{"formula": "clean Ge(001) 2×1", "case": "reaction Si2H6(g) → Si2H5* + H* (dissociative adsorption; Si2H5 goes to the Ge atom and H to the Si atom) at the two atoms of one dimer (bare Ge and bare Si), in-plane supercell area 2.56 nm²", "xc": "r2SCAN+rVV10", "transition-state interatomic distance of the Si–Ge bond made in the reaction [Å]": 2.78, "transition-state interatomic distance of the H–Si bond made in the reaction [Å]": 1.58, "transition-state interatomic distance of the Si–H bond broken in the reaction [Å]": 1.79, "lower bound on ν‡ (imaginary mode, absolute value) [cm-1]": 147}